Calculated properties

InGaZnO4 with an amorphous structure, In atom (neighbours O at 2.08, 2.09, 2.10, 2.20 and 2.32 Å; nearest metal In at 3.10 Å; 2.28 Å from the defect) at an O vacancy (charge +1; the missing O was bonded to 1 In, 2 Ga and 1 Zn; nearest metals Ga at 1.8 Å, Zn at 2.1 Å, In at 2.3 Å, Ga at 2.3 Å and Ga at 3.4 Å)
functional: LAK on r2SCAN geometries
remark: a learned potential made the glass; it may ionize in a larger cell; this form is never the stable one in HSE06
s contribution to the local spin moment in the PAW sphere: 0.012 electrons
α minus β p-electron population in the atom's PAW sphere: 0.006 electrons
l = 2 spin population in the atom's PAW augmentation sphere: 0.006 electrons